Calculated properties

Calculations on a near-interface V_O at Si(001)/SiO2, interface model 2 (5.2 Å into the amorphous SiO2 from interface 1, at a site bonded to 2 Si) with r2SCAN (remark: one site in one model; one charge is only metastable; the same calculation in HSE06 missed its lab check) yield a (+2/0) charge transition level above the Si VBM of -0.87 eV and a (+1/0) charge transition level above the Si VBM of -1.92 eV.